[r²SCAN] CsLaW2O8 (R-3): total (electronic + ionic) dielectric constant = 8
[the Bethe-Salpeter equation (on r²SCAN's bands)] Au2Sr3O6 (#47): energy offset ΔE of the lowest optically bright exciton from the lowest singlet state = 955 meV, total oscillator strength of the lowest bright exciton = 0.17 per nm³, f_osc (first bright exciton, optimal polarization) = 0.5 per nm³, ΔEST = 325.5 meV